DFT results

r2SCAN+rVV10 gives a free-standing (-101) film of 8 cation layers cut from monoclinic (P21/c) HfO2 (with 1 NH3 taken up on each face per 35 Å² cell) (remark: not checked against measurements) a γ_surf (mean of both faces, relative to the crystal and free NH3 at 0 K) of 1.21 J/m^2, a total energy referenced to the bulk monoclinic (P21/c) crystal and isolated NH3 molecules at T = 0 K of 326.9 meV per cation and an adsorption energy per NH3 relative to the bare film (negative if favorable) of -1.391 eV.